Calculated properties

Q: What does transition-state theory on r2SCAN+rVV10 give for tricarbonyl(trimethylenemethane)ruthenium adsorbed on a full inhibitor layer of (dimethylamino)dimethyl(3,3,3-trifluoropropyl)silane (bound by SiMe2(C2H4CF3)(NMe2) + H* → SiC5H10F3* + C2H7N; 0.7 per nm²) on methylated amorphous SiO2 (a model of SiOCH), with 2.8 Si-CH3 and 1.4 OH per nm² (1.45 nm² cell) (remark: not checked against measurements; one patch of a glass that a learned potential made; the slab may have a lower form; with estimated vibrations)?
A: The Arrhenius activation energy of molecular desorption (250 °C) is 0.49 eV, the log10 of the prefactor of molecular desorption in s⁻¹ (250 °C) is 17.6, the log10 of the rate constant of molecular desorption in s⁻¹ (150 °C) is 11.7 and the log10 of the rate constant of molecular desorption in s⁻¹ (250 °C) is 12.9.